crystal & symmetry & case & theory & DOS within ~0.4 eV of E$_F$ [states/eV per atom] \\
\hline
SnGe$_2$ & P3m1 & neutral antisite germanium on the tin sublattice (site 2 of 2), 24-atom cell & PBE & 0.102 \\
VTa$_2$C$_3$ & P$\bar{3}$m1 & - & PBE & 0.422 \\